Simulation summary

r²SCAN run on MgLa3O (magnesium lanthanum oxide) in Pm-3m, No. 221, under an applied pressure of 2 GPa finished: volume = 26 Å³ per atom
MACE-MPA-0 (machine-learned potential) run on TaNbIr6 intermetallic in P-6m2, No. 187 finished: volume = 15 Å³ per atom
HSE06 run on BeSe2 (beryllium selenide) in Pnnm, No. 58 finished: volume = 17 Å³ per atom
HSE06 run on CdSnAs2 in Cm finished: calculated band gap = 0.0 eV [observed: CdSnAs2 (chalcopyrite, I-42d): band gap 0.26 eV (0 K)]
r2SCAN+D3(BJ)-ATM run on TiNb3S4Se4 in P3m1, No. 156, under an applied pressure of 6 GPa finished: net magnetic moment = 0.2 μB per atom
SCAN+rVV10 run on Pd5Ag2Sb (palladium silver antimonide) in I4/mmm, No. 139 finished: calculated band gap = 0.0 eV
PBEsol run on Fe2CoAlC in P4/mmm, at 3 GPa finished: density of states within about 0.2 eV of the Fermi level = 0.936 states/eV per atom, spin polarisation near the Fermi level = -31.07 %, largest spin moment on one atom = 0.820 μB, magnetocrystalline anisotropy (positive for an easy axis) = -0.026 meV/atom, magnetocrystalline anisotropy per volume (positive for an easy axis) = -0.410 MJ/m³, orbital moment of the most magnetic element = 0.010 μB
PET-MAD-S 1.6 (machine-learned potential) run on CsBiTe2 in R3m finished: lowest optical phonon at the zone centre (negative if imaginary) = 40.57 cm⁻¹
mBEEF run on CaMgC2N4 in R-3m finished: mean electron effective mass = 0.85 electron masses
HSE06 run on LaScO3 (lanthanum scandium oxide) in P2/c, No. 13, in the unit cell of LaLuO3 (remark: doubtful) finished: hole mass (harmonic mean over directions) = 1.389 m_e
rSCAN run on HfAg intermetallic in P4/nmm, No. 129 finished: density of states within about 0.2 eV of the Fermi level = 0.525 states/eV per atom, mean Fermi velocity = 4.832 10⁵ m/s
SevenNet-l3i5 (machine-learned potential) run on AgIn3P2Te2 in P-4m2, No. 115 finished: volume = 31 Å³ per atom